Computed values

We ran DFT-PBEsol on a neutral sulfur-site vacancy (site 3 of 3) in monoclinic BaSbGaS4 (space group P2_1/m) (28-atom supercell) and found that its average nearest-neighbor outward relaxation at the defect site is -0.404 Å and its largest atomic shift in the host crystal is 0.515 Å.
When a neutral titanium-site vacancy (6-fold site) in hexagonal Ti3C2As (space group P6_3/mmc) (48-atom supercell) is calculated with DFT-r2SCAN, the average nearest-neighbor outward relaxation at the defect site is 0.098 Å and the largest atomic shift in the host crystal is 0.099 Å.
We ran r²SCAN+D3(BJ) on a neutral titanium-on-tellurium antisite (site 4 of 5) in trigonal Ti4HfTe10 (space group P-3m1) (45-atom supercell) and found that its average nearest-neighbor outward relaxation at the defect site is 0.041 Å and its largest atomic shift in the host crystal is 0.156 Å.
We ran DFT-r2SCAN on a neutral silicon-site vacancy (site 5 of 8) in monoclinic SnGe5Si8 (space group Cm) (28-atom supercell) and found that its average nearest-neighbor outward relaxation at the defect site is -0.535 Å and its largest atomic shift in the host crystal is 2.082 Å.
We ran DFT-r2SCAN on a neutral P-on-Al antisite in Ga2Al2P3Sb (space group C2) (32-atom cell) and found that its average nearest-neighbor outward relaxation at the defect site is 0.041 Å and its largest atomic shift in the host crystal is 0.188 Å.
When a neutral molybdenum-on-hafnium antisite (8-fold site) in trigonal Mo5Hf5Ge6 (space group P321) (32-atom supercell) is calculated with DFT-r2SCAN, the average nearest-neighbor outward relaxation at the defect site is -0.052 Å and the largest atomic shift in the host crystal is 0.075 Å.
When a neutral germanium-site vacancy in trigonal NaGeP (space group P3m1) (72-atom supercell) is calculated with DFT-r2SCAN, the average nearest-neighbor outward relaxation at the defect site is -0.054 Å and the largest atomic shift in the host crystal is 0.123 Å.
When a neutral platinum-on-lanthanum antisite (14-fold site) in rhombohedral Pt2La3 (space group R-3) (30-atom supercell) is calculated with DFT-r2SCAN, the average nearest-neighbor outward relaxation at the defect site is -0.077 Å and the largest atomic shift in the host crystal is 0.362 Å.
We ran DFT-r2SCAN on a neutral silicon-site vacancy (site 2 of 5) in monoclinic Sn2Si5 (space group C2/m) (42-atom supercell) and found that its average nearest-neighbor outward relaxation at the defect site is -0.536 Å and its largest atomic shift in the host crystal is 1.770 Å.
We ran DFT-r2SCAN on a neutral In vacancy (next to 2 Hg and 4 Te) in In4HgTe3 (space group P2/c) (32-atom cell) and found that its average nearest-neighbor outward relaxation at the defect site is -0.014 Å and its largest atomic shift in the host crystal is 0.221 Å.
When a neutral Sn vacancy in Sn3Sb4 (space group P-43m) (28-atom cell) is calculated with DFT-PBEsol, the average nearest-neighbor outward relaxation at the defect site is -0.572 Å and the largest atomic shift in the host crystal is 0.638 Å.
When a neutral Si-on-Ga antisite (4-fold site) in Ba5Ga5Si (space group P-6m2) (33-atom cell) is calculated with DFT-r2SCAN, the average nearest-neighbor outward relaxation at the defect site is -0.023 Å and the largest atomic shift in the host crystal is 0.054 Å.
When a neutral Ti-on-Li antisite in Li2BaTiO4 (space group I-42m) (32-atom cell) is calculated with DFT-PBEsol, the average nearest-neighbor outward relaxation at the defect site is -0.103 Å and the largest atomic shift in the host crystal is 0.257 Å.
We ran DFT-r2SCAN on a neutral vanadium-site vacancy (15-fold site) in hexagonal V5P3 (space group P6_3/mcm) (32-atom supercell) (remark: doubtful: the result may have an error that comes from the set-up or the analysis) and found that its average nearest-neighbor outward relaxation at the defect site is -0.006 Å.
When a neutral tellurium-site vacancy (site 2 of 2) in hexagonal PdSrTe (space group P-6m2) (36-atom supercell) is calculated with DFT-r2SCAN, the average nearest-neighbor outward relaxation at the defect site is -1.151 Å and the largest atomic shift in the host crystal is 1.202 Å.
We ran DFT-r2SCAN on a neutral sodium-on-palladium antisite in cubic Pd6LuNaO8 (space group Pm-3) (32-atom supercell) and found that its average nearest-neighbor outward relaxation at the defect site is 0.105 Å and its largest atomic shift in the host crystal is 0.108 Å.